Computed values

Task: estimate the LAK on r2SCAN geometries result for InN:Te (P6₃mc) with [Te] = 4.5×10²⁰ cm⁻³ (1.39% of N sites) (non-SOC calculation, ordered array of neutral impurities, host at its undoped r2SCAN lattice constants) (remark: the same calculation in HSE06 missed its lab check).
Answer: optical effective mass along the c axis (undoped host, rigid bands, same electron concentration) 0.307 mₑ and m_opt,⊥c (undoped host, RBA, matched electron concentration) 0.334 mₑ